* corundum (Al₂O₃), defect pair of germanium replacing aluminum and yttrium replacing aluminum, charge 0, spin 1/2, about C3 symmetry, nucleus: O with 2 Al at 1.83 to 1.85 Å, 1 Ge at 2.12 Å and 1 Y at 2.27 Å, 2.12 Å from the atom with the most spin, mean of 3 alike: PBEsol on HSE06 geometries (remark: this charge is never the stable one) isotropic ¹⁷O hyperfine constant A_iso -64.1 MHz, anisotropic ¹⁷O hyperfine coupling constant b (A∥ = a + 2b) -10.9 MHz, CQ(¹⁷O) 3.09 MHz, site spin magnetisation (Voronoi-cell integration) 0.071 electrons
* hexagonal GeO₂, yttrium replacing germanium, charge +1, spin 1, about C1 symmetry, nucleus: O with 1 Ge at 1.70 Å and 1 Y at 2.01 Å, 3.03 Å from the atom with the most spin: r²SCAN on HSE06 geometries (remark: a lower, rearranged state exists; the ground state is unsure; in a test radical the isotropic part was over 25% off the all-electron value) isotropic ¹⁷O hyperfine constant A_iso -3.19 MHz, anisotropic ¹⁷O hyperfine coupling constant b (A∥ = a + 2b) -3.69 MHz
* HfZrO₄ (space group No. 7), defect pair of tantalum replacing hafnium and hydrogen in an interstitial position, polar orthorhombic phase, Hf and Zr in alternate (001) planes, charge +1, spin 1/2, about C1 symmetry, nucleus: O with 1 Ta at 2.08 Å, 2 Zr at 2.13 to 2.26 Å and 1 Hf at 2.30 Å, 2.08 Å from the atom with the most spin: DD-PBE0 on HSE06 geometries (remark: this charge is never the stable one) isotropic ¹⁷O hyperfine constant A_iso 2.14 MHz, anisotropic ¹⁷O hyperfine coupling constant b (A∥ = a + 2b) -2.44 MHz, CQ(¹⁷O) -1.55 MHz, site spin magnetisation (Voronoi-cell integration) 0.022 electrons
* HfO₂ (space group No. 29), defect pair of titanium replacing hafnium and zirconium replacing hafnium, charge +1, spin 1/2, about C1 symmetry, nucleus: O with 1 Ti at 1.88 Å, 1 Hf at 2.22 Å and 1 Zr at 2.51 Å, 2.3 Å from the atom with the most spin: DD-PBE0 on HSE06 geometries (remark: a lower, rearranged state exists; the electron may be partly the host's own) isotropic ¹⁷O hyperfine constant A_iso -39.2 MHz, anisotropic ¹⁷O hyperfine coupling constant b (A∥ = a + 2b) -54.5 MHz, CQ(¹⁷O) -5.19 MHz, site spin magnetisation (Voronoi-cell integration) 0.342 electrons
* α-quartz SiO2 (space group P3221), Zr on Si's site next to interstitial O, charge -1, spin 1/2, about C1 symmetry, nucleus: O with 1 Si at 1.68 Å and 1 Zr at 2.05 Å, part of the defect, 2.04 Å from the atom with the most spin: PBEsol on HSE06 geometries isotropic ¹⁷O hyperfine constant A_iso -13.9 MHz, anisotropic ¹⁷O hyperfine coupling constant b (A∥ = a + 2b) -70.2 MHz, CQ(¹⁷O) -4.60 MHz, site spin magnetisation (Voronoi-cell integration) 0.429 electrons
* monoclinic ZrO2 (space group P21/c), N on O's site next to Si on Zr's site, charge 0, spin 1/2, on the O site with 4 Zr at a mean 2.21 Å, about C1 symmetry, nucleus: O with 3 Zr at 2.05 to 2.15 Å, 3.24 Å from the atom with the most spin: PBEsol on HSE06 geometries (remark: this charge is never the stable one) isotropic ¹⁷O hyperfine constant A_iso -1.33 MHz, anisotropic ¹⁷O hyperfine coupling constant b (A∥ = a + 2b) -1.96 MHz, CQ(¹⁷O) -0.59 MHz, site spin magnetisation (Voronoi-cell integration) 0.013 electrons
* anatase TiO₂ (space group No. 141), defect pair of fluorine replacing oxygen and yttrium replacing titanium, charge +1, spin 1/2, about C2v symmetry, nucleus: O with 3 Ti at 1.92 to 1.99 Å, 2.69 Å from the atom with the most spin, mean of 4 alike: DD-PBE0 on HSE06 geometries (remark: a lower, rearranged state exists) isotropic ¹⁷O hyperfine constant A_iso -9.01 MHz, anisotropic ¹⁷O hyperfine coupling constant b (A∥ = a + 2b) -7.20 MHz, site spin magnetisation (Voronoi-cell integration) 0.041 electrons
* antiferrodistortive SrTiO₃, nickel replacing titanium, charge -1, spin 1/2, about C1 symmetry, nucleus: O with 1 Ti at 1.84 Å, 1 Ni at 2.05 Å and 4 Sr at 2.66 to 2.76 Å, 2.05 Å from the atom with the most spin, mean of 2 alike: PBEsol on HSE06 geometries (remark: some of the distortion may be the host's own) isotropic ¹⁷O hyperfine constant A_iso -63.6 MHz, anisotropic ¹⁷O hyperfine coupling constant b (A∥ = a + 2b) -15.5 MHz, CQ(¹⁷O) -1.78 MHz, site spin magnetisation (Voronoi-cell integration) 0.096 electrons
* monoclinic Ga₂O₃, defect pair of beryllium replacing gallium and iron replacing gallium, charge -1, spin 5/2, on the Ga site with 4 O at a mean 1.84 Å and the Ga site with 6 O at a mean 2.00 Å, about C1 symmetry, nucleus: O with 1 Be at 1.69 Å, 1 Fe at 1.91 Å and 1 Ga at 1.93 Å, 1.91 Å from the atom with the most spin: r²SCAN on HSE06 geometries (remark: in a test radical the isotropic part was over 25% off the all-electron value) isotropic ¹⁷O hyperfine constant A_iso -15.3 MHz, anisotropic ¹⁷O hyperfine coupling constant b (A∥ = a + 2b) -2.48 MHz
* MgO, defect pair of nitrogen replacing oxygen and nitrogen replacing oxygen, charge +3, spin 1/2, about C2v symmetry, nucleus: O with 6 Mg at 2.07 to 2.15 Å, 2.87 Å from the atom with the most spin, mean of 4 alike: r²SCAN on HSE06 geometries (remark: in a test radical the isotropic part was over 25% off the all-electron value) isotropic ¹⁷O hyperfine constant A_iso -3.51 MHz, anisotropic ¹⁷O hyperfine coupling constant b (A∥ = a + 2b) -1.46 MHz
* C (space group No. 227), defect pair of nitrogen at a substitutional site and oxygen at a substitutional site, charge 0, spin 1/2, about Cs symmetry, nucleus: O with 2 C at 1.39 Å, part of the defect, 2.01 Å from the atom with the most spin: HSE06 isotropic ¹⁷O hyperfine constant A_iso -214 MHz, anisotropic ¹⁷O hyperfine coupling constant b (A∥ = a + 2b) -14.8 MHz, CQ(¹⁷O) -12.9 MHz, quadrupole asymmetry parameter 0.80, site spin magnetisation (Voronoi-cell integration) 0.102 electrons, local s-channel spin population (PAW-sphere projection) 0.022 electrons
* cubic Y₂O₃, defect pair of fluorine replacing oxygen and hydrogen in an interstitial position, charge -1, spin 1/2, about C1 symmetry, nucleus: O with 4 Y at 2.22 to 2.28 Å, 4.02 Å from the atom with the most spin: r²SCAN on HSE06 geometries (remark: in a test radical the isotropic part was over 25% off the all-electron value) isotropic ¹⁷O hyperfine constant A_iso -17.4 MHz, anisotropic ¹⁷O hyperfine coupling constant b (A∥ = a + 2b) -3.87 MHz
* HfSiO4 (space group I41/amd), B on Si's site next to interstitial H, charge -1, spin 1/2, about C1 symmetry, nucleus: O with 1 Si at 1.65 Å and 2 Hf at 2.08 to 2.26 Å, 2.81 Å from the atom with the most spin: r²SCAN on HSE06 geometries (remark: this charge is never the stable one; in a test radical the isotropic part was over 25% off the all-electron value) isotropic ¹⁷O hyperfine constant A_iso -46.8 MHz, anisotropic ¹⁷O hyperfine coupling constant b (A∥ = a + 2b) -7.17 MHz